crystal, space group, system, functional, remark, surface energy [J/m2], experiment
MnS₂, No. 205, "(001) facet, 8.2 Å thick layer", DFT (PBEsol), doubtful, 1.09, -
kotulskite (PdTe), No. 194, "(11-20) facet, 8.4 Å thick layer", DFT-LDA, doubtful: it includes the strain energy of another functional's geometry, 0.78, -
awaruite (Ni₃Fe), -, "(111) facet, 6.0 Å thick layer", MEAM (force field), -, 1.92, -
AlVC₂, No. 186, "(11-20) facet, 8.2 Å thick layer", DFT (PBEsol), -, 2.21, -
ordered In₀.₄Al₀.₆As, No. 160, "(11-20) facet, 6.2 Å thick layer", DFT-LDA, doubtful: it includes the strain energy of another functional's geometry, 0.81, -
NbTaC, No. 156, "(11-20) facet, 4.7 Å thick layer", DFT-LDA, doubtful: it includes the strain energy of another functional's geometry, 3.55, -
SnGeSb₂Te₅, No. 8, "(010) facet, 9.2 Å thick layer", MACE-MPA-0 (machine-learned potential), -, 0.16, -
BaSeS, No. 9, "(010) facet, 9.9 Å thick layer", DFT (PBE), -, 0.50, -
FeCoSi4, C2/m, "(100) surface, 12.3 Å film", WC, doubtful: it includes the strain energy of another functional's geometry, 1.61, -
LaAu₂, No. 191, "(10-11) facet, 8.1 Å thick layer", PET-OMAD-S (machine-learned potential), -, 0.72, -
AlB₃N₂P₂, No. 8, "(010) facet, 7.6 Å thick layer", rSCAN, doubtful: it includes the strain energy of another functional's geometry, 0.63, -
dhcp Co, P63/mmc, "(0001) surface, 13.9 Å film", MEAM (force field), -, 2.09, "Co (Fm-3m): mean surface energy 2.282 J/m² (high temperature, near melting point)"
In, P63/mmc, "(0001) surface, 13.8 Å film", PET-OMAD-S (machine-learned potential), -, 0.39, "In (I4/mmm): mean surface energy 0.674 J/m² (high temperature, near melting point)"
Y₂AlSnSi₂, No. 12, "(010) facet, 4.2 Å thick layer", revPBE, -, 0.88, -
In2Ga3As5, I-4m2, "(100) surface, 8.2 Å film", r2SCAN meta-GGA, doubtful: it includes the strain energy of another functional's geometry, 0.63, -
zinc-blende GaAs, No. 216, "(110) facet, 18.1 Å thick layer", PW91, doubtful: it includes the strain energy of another functional's geometry, 0.61, "surface energy 0.76 J/m² (single crystal, (110) face, double cantilever beam)"